Compound  Space group  Case  Functional  E_form [eV]
monoclinic La3Rh2Pt7  C2/m  neutral Rh self-interstitial (Rh_i), pure-element reservoirs, 36-atom supercell  PBEsol  1.90